DFT results

crystal; symmetry; system; theory; remark; substitutional energy [eV]
GeSi2; P3m1; phosphorus dopant on a germanium site (site 1 of 4), 1 in 12; PBEsol; doubtful: it includes the strain energy of another functional's geometry; 0.23
PtMg2Si; P63/mmc; copper dopant on a platinum site, 1 in 8; LDA; -; 2.58
B3 zinc oxide; -; gallium dopant on a zinc site, 1 in 16; PBE; doubtful; -0.48
Fe6PtPd; P4/mmm; Ni substituting for Fe (site 2 of 2), 1 in 24; MACE-MPA-0 (machine-learned potential); -; -0.29
SnSe2 (tin diselenide); I41/amd; bismuth dopant on a tin site, 1 in 8; PBEsol; doubtful: it includes the strain energy of another functional's geometry; 0.74
Ruddlesden–Popper Ti2Sr3O7; -; calcium dopant on a strontium site (12-fold site), 1 in 12; PBEsol; -; 0.37
MoWS2Se2; P-6m2; rhenium dopant on a molybdenum site, 1 in 4; MACE-MPA-0+D3(BJ) (machine-learned potential); -; 1.18
fluorite-type CoSi2; Fm-3m; Ni substituting for Co, 1 in 8; r²SCAN; -; -0.16
Ge2Si; P21/m; arsenic dopant on a silicon site, 1 in 8; rVV10; doubtful: it includes the strain energy of another functional's geometry; 0.26
NbZrO4; P-4m2; tantalum dopant on a zirconium site, 1 in 4; PBEsol; -; 3.06
GeSi5; P-3m1; carbon dopant on a germanium site, 1 in 6; PET-OMAD-S (machine-learned potential); -; 0.91
stishovite (silica); P42/mnm; germanium dopant on a silicon site, 1 in 8; LDA; doubtful; 3.46
PbMg5; P-62m; indium dopant on a magnesium site (next to 10 Mg and 2 Pb), 1 in 30; PET-OMAD-S (machine-learned potential); -; -0.17
Hf2ZrBC2; P3m1; Nb substituting for Zr, 1 in 4; PET-OMat-S (machine-learned potential); -; 0.11
Si3C; R3m; magnesium dopant on a silicon site (next to 3 C), 1 in 21; PET-OMAD-S (machine-learned potential); -; -0.41
In6P3SbAs2; P31m; carbon dopant on a phosphorus site, 1 in 9; PBEsol; -; 3.11
Ti3Al (trititanium aluminide); P63/mmc; tantalum dopant on a titanium site, under -2.25% of biaxial strain in the (0001) plane, 1 in 18; PBEsol; -; 0.21
NiRuSi4; P4/mmm; platinum dopant on a ruthenium site, 1 in 4; PBE; -; -0.57
GeSi5N8; Pm; C substituting for N (site 5 of 8), 1 in 16; MACE-MPA-0 (machine-learned potential); -; 2.68
Cd2SSe; P3m1; bismuth dopant on a selenium site, 1 in 9; PET-OMat-S (machine-learned potential); -; 2.57
Ga3As2Sb; P3m1; Sn substituting for Sb, 1 in 4; RPBE; doubtful: it includes the strain energy of another functional's geometry; 0.65
Nb2HfCN2; P-3m1; zirconium dopant on a hafnium site, 1 in 4; PBE; doubtful: it includes the strain energy of another functional's geometry; -0.08
Cu2SeBr; R3m; sulfur dopant on a bromine site, 1 in 7; PBEsol; -; 0.23
ZrTi3Si8; Amm2; Ga substituting for Si (next to 4 Si and 4 Ti), 1 in 24; PBEsol; -; 0.09
NiCoSi4; P4/mmm; silver dopant on a nickel site, 1 in 4; PBE; -; 3.29
MgAu2Al; P63/mmc; Ga substituting for Al, 1 in 8; PBE; -; 0.32
Nb6AsP5; C2; Zr substituting for Nb (site 4 of 4), 1 in 30; PBEsol; doubtful: it includes the strain energy of another functional's geometry; -0.30
2H-SiC; P63mc; N substituting for C, 1 in 18; LDA; -; -0.18
CaF2-type nickel disilicide; -; cobalt dopant on a nickel site, 1 in 8; PBE; -; -0.65
Sn2S3Se; Imm2; Br substituting for Se, 1 in 4; TPSS; doubtful: it includes the strain energy of another functional's geometry; -0.15
InAlN2; P3m1; Si substituting for Al (site 2 of 2), 1 in 8; SevenNet-l3i5 (machine-learned potential); -; 0.95
NbLaBa2O6; C2/m; titanium dopant on a lanthanum site, 1 in 4; MACE-MPA-0 (machine-learned potential); -; 0.11